Calculated properties

wurtzite GaN (P63mc), defect pair of zinc incorporated on the gallium sublattice and calcium incorporated on the gallium sublattice, charge -1, spin 1/2, about Cs symmetry, nucleus: Ga with 4 N at 1.94 to 1.95 Å, 3.35 Å from the atom with the most spin by HSE06 hybrid DFT (remark: the isotropic part lacks core polarization) => gallium-69 contact hyperfine constant -8.04 MHz, dipolar hyperfine coupling T(⁶⁹Ga) (A∥ = A_iso + 2T) 0.49 MHz